Calculated properties

Compound	System	Functional	Remark	Result
oxidation of the Ge–Ge bond in the germanium cluster model Ge(OH)3–GeH3 by HO2⁻ in aqueous solution	multistep oxidation in 1 M etchant with 3 extra explicit solvent waters	ωB97M-V/C-PCM//B3LYP-D4	this method missed its lab check; probably too high, as this functional overestimates saddles with a long O-O bond; ωB97M-V's barriers for Ge and SiGe are far above those from measured etch rates	Gibbs free energy of activation ΔG‡ at 25 °C for the greatest climb from the reactants or any previously reached minimum 67.8 kJ/mol; log10 of the Eyring rate constant per bond (s⁻¹) at 25 °C and 1 M etchant 0.9
aqueous Si-O scission with H3PO4 as the etching species (Si(OSiH3)3-OSiH3 cluster for SiO2)	3 additional explicit H₂O, etchant at 1 mol L⁻¹, alternative pathway (associative) rather than the lowest found	PBE0-D3(BJ)/SMD//B3LYP-D4	this method missed its lab check	Gibbs free energy of activation ΔG‡ at 25 °C for the greatest climb from the reactants or any previously reached minimum 77.6 kJ/mol
aqueous oxidation of the Si-Ge bond of SiH-Ge at a corner of a ten-atom cage cut from silicon and capped with H, as on a (111) face, with Si elsewhere (a cluster model of SiGe) by H2O2	3 extra explicit H2O, [etchant] = 1 M, one-step oxidation, not the lowest path found	r2SCAN-D4/SMD//B3LYP-D4	this method missed its lab check; ωB97M-V's barriers for Ge and SiGe are far above those from measured etch rates	Gibbs free energy of activation ΔG‡ at 25 °C for the greatest climb from the reactants or any previously reached minimum 92.6 kJ/mol
aqueous cleavage of the Si-O bond of Si(OH)2(O⁻)-OSiH3 (a cluster model of SiO2 in an alkali) by water (helped by H3PO4)	3 additional explicit H₂O, etchant at 1 mol L⁻¹, alternative pathway (associative) rather than the lowest found	LC-ωPBE-D3(BJ)/SMD//B3LYP-D4	this method missed its lab check	Gibbs free energy of activation ΔG‡ at 25 °C for the greatest climb from the reactants or any previously reached minimum 58.8 kJ/mol
cleavage of the Si-O bond in Si(SiH3)3-OH (Si cluster model) by aqueous H3PO4	with 3 extra water molecules treated explicitly, 1 mol L⁻¹ etchant, direct pathway involving no adduct	LC-ωPBE-D3(BJ)/SMD//B3LYP-D4	this method missed its lab check	Gibbs free energy of activation ΔG‡ at 25 °C for the greatest climb from the reactants or any previously reached minimum 53.8 kJ/mol; log10 of the Eyring rate constant per bond (s⁻¹) at 25 °C and 1 M etchant 3.4
Ge-Ge bond oxidation by aqueous peracetic acid (Ge cluster model Ge(GeH3)3-GeH3)	single-step oxidation in 1 M etchant, 3 extra water molecules treated explicitly	r2SCAN-D4/SMD//B3LYP-D4	this method missed its lab check; B3LYP-D4 and ωB97M-V disagree, so the saddle may be misplaced; ωB97M-V's barriers for Ge and SiGe are far above those from measured etch rates	Gibbs free energy of activation ΔG‡ at 25 °C for the greatest climb from the reactants or any previously reached minimum 94.1 kJ/mol; log10 of the Eyring rate constant per bond (s⁻¹) at 25 °C and 1 M etchant -3.7
oxidation of the Si–H bond in the silicon cluster model Si(SiH3)(OH)2–H by HO2⁻ in aqueous solution	multistep oxidation in 1 M etchant with 3 extra explicit solvent waters	ωB97M-V/C-PCM//B3LYP-D4	this method missed its lab check	Gibbs free energy of activation ΔG‡ at 25 °C for the greatest climb from the reactants or any previously reached minimum 59.1 kJ/mol; log10 of the Eyring rate constant per bond (s⁻¹) at 25 °C and 1 M etchant 2.4
the aqueous cleavage of the B-N bond of B(OH)2-NHSiH3 (a cluster model of SiBN) by HF	3 further explicit waters, etchant at 1 mol/L, an alternative to the lowest path found, associative path	DLPNO-CCSD(T)/CBS//B3LYP-D4 plus ωB97M-V/SMD solvation	this method missed its lab check	Gibbs free energy of activation ΔG‡ at 25 °C for the greatest climb from the reactants or any previously reached minimum 83.7 kJ/mol
aqueous cleavage of the Si-O bond of Si(OSi(OH)3)2(OH)-OSi(OH)3 (a cluster model of SiO2) by F⁻	3 extra explicit H2O, [etchant] = 1 M, associative pathway	PBE0-D3(BJ)/SMD//B3LYP-D4	this method missed its lab check	Gibbs free energy of activation ΔG‡ at 25 °C for the greatest climb from the reactants or any previously reached minimum 66.9 kJ/mol; log10 of the Eyring rate constant per bond (s⁻¹) at 25 °C and 1 M etchant 1.1
the aqueous oxidation of the Ge-Sn bond of GeH2(OH)-SnH3 (a cluster model of GeSn) by HO2⁻	3 further explicit waters, etchant at 1 mol/L, an alternative to the lowest path found, multistep oxidation	ωB97M-V/SMD//B3LYP-D4	this method missed its lab check; rough, as a constrained structure stands in for a saddle	Gibbs free energy of activation ΔG‡ at 25 °C for the greatest climb from the reactants or any previously reached minimum 76.3 kJ/mol
aqueous cleavage of the Si-Si bond of Si(OH)-Si under the dimer of a nine-atom cage cut from Si(100) and capped with H (a cluster model of silicon) by F⁻	3 extra explicit H2O, [etchant] = 1 M, associative pathway	ωB97M-V/SMD//B3LYP-D4	this method missed its lab check	Gibbs free energy of activation ΔG‡ at 25 °C for the greatest climb from the reactants or any previously reached minimum 48.7 kJ/mol; log10 of the Eyring rate constant per bond (s⁻¹) at 25 °C and 1 M etchant 4.3; log_10 of the per-bond second-order Eyring rate constant (M⁻¹ s⁻¹) at 25 °C in the dilute limit 4.3
splitting of the Si–N linkage of Si(OH)3-N(SiH3)2 (a molecular model of silicon nitride) by a pair of HF molecules in aqueous media	3 extra explicit H2O, [preassociated etchant] = 1 M, associative mechanism	ωB97M-V/SMD//B3LYP-D4	this method missed its lab check; ωB97M-V's Si-N barriers are far below those from measured etch rates	Gibbs free energy of activation ΔG‡ at 25 °C for the greatest climb from the reactants or any previously reached minimum 62.8 kJ/mol; base-10 logarithm of the per-bond Eyring rate in s⁻¹ at 25 °C and a pre-associated etchant concentration of 1 mol L⁻¹ 1.8
aqueous Ge-Si scission with H3PO4 as the etching species (Ge(SiH3)(OH)2-SiH3 cluster for SiGe)	with 3 extra water molecules treated explicitly, 1 mol L⁻¹ etchant, direct pathway involving no adduct	LC-ωPBE-D3(BJ)/SMD//B3LYP-D4	this method missed its lab check; ωB97M-V's barriers for Ge and SiGe are far above those from measured etch rates	Gibbs free energy of activation ΔG‡ at 25 °C for the greatest climb from the reactants or any previously reached minimum 169.0 kJ/mol; log10 of the Eyring rate constant per bond (s⁻¹) at 25 °C and 1 M etchant -16.8
the aqueous cleavage of the Si-N bond of SiF3-NH2 (a cluster model of silicon nitride) by acid hydrolysis with H3O⁺	3 further explicit waters, etchant at 1 mol/L, associative path	ωB97M-V/C-PCM//B3LYP-D4	this method missed its lab check; probably too high, as the hydronium must stay beside the bond; ωB97M-V's Si-N barriers are far below those from measured etch rates	overall free-energy barrier ΔG‡ (25 °C, largest climb from the reactants or any earlier minimum, even an off-pathway one) 72.1 kJ/mol; log10 of the Eyring rate constant per bond (s⁻¹) at 25 °C and 1 M etchant 0.2
the aqueous cleavage of the Si-O bond of Si(NHSiH3)(OSiH3)(OH)-OSiH3 (a cluster model of silicon oxynitride) by OH⁻	3 further explicit waters, etchant at 1 mol/L, associative path	r2SCAN-D4/SMD//B3LYP-D4	this method missed its lab check	Gibbs free energy of activation ΔG‡ at 25 °C for the greatest climb from the reactants or any previously reached minimum 46.2 kJ/mol; log10 of the Eyring rate constant per bond (s⁻¹) at 25 °C and 1 M etchant 4.7
aqueous Si–N cleavage in a silicon nitride cluster model (ring Si(OH)2NH(SiH2NH), site Si(OH)2-NH, etchant H3PO4)	3 additional explicit H₂O, etchant at 1 mol L⁻¹, alternative pathway (associative) rather than the lowest found	ωB97M-V/C-PCM//B3LYP-D4	this method missed its lab check; rough, as a constrained structure stands in for a saddle; ωB97M-V's Si-N barriers are far below those from measured etch rates	Gibbs free energy of activation ΔG‡ at 25 °C for the greatest climb from the reactants or any previously reached minimum 16.2 kJ/mol